compound & case & theory & remark & mean bond distance around Ba [Å] & shortest nearest-neighbour bond length at Ba sites [Å] & effective coordination number of Ba & maximum Ba displacement from the ideal position [Å] & mean bond distance around Zr [Å] & shortest nearest-neighbour bond length at Zr sites [Å] \\
\hline
Zn-substituted BaZrO3 perovskite (1 Zn replacing Zr, 1 O vacancy, 8-f.u. cell) & lowest in energy of the arrangements tried, relaxed to σij = 0, Cm space group & r²SCAN+rVV10 & not checked against measurements; its symmetry isn't settled & 2.946 & 2.866 & 11.3 & 0.12 & 2.086 & 1.904 \\